Compound	Method	Remark	Acid ionization constant (pK_a) at 25 °C
aqueous-phase deprotonation [Ti(H2O)6]³⁺ → [Ti(OH)(H2O)5]²⁺ + H⁺	ωB97M-V/C-PCM//B3LYP-D4 with no outer waters and a literature proton hydration energy	the same calculation in ωB97M-V/SMD missed its lab check	-13.9
VO2(H2O)4+ = VO(OH)3 + 2 H2O + H+ (aqueous)	DLPNO-CCSD(T)/CBS//B3LYP-D4 plus ωB97M-V/SMD solvation with no outer waters and a literature proton hydration energy	the same calculation in ωB97M-V/SMD missed its lab check; the method's mean absolute error on like measurements is 4.4 log units; a large T1 diagnostic	-0.1